HISS gives Au₂InSn₇ in P1 (remark: doubtful) an enthalpy of mixing ΔH_mix from the Ccce end members AuSn₄ and AuIn₄ of -7.916 meV atom⁻¹.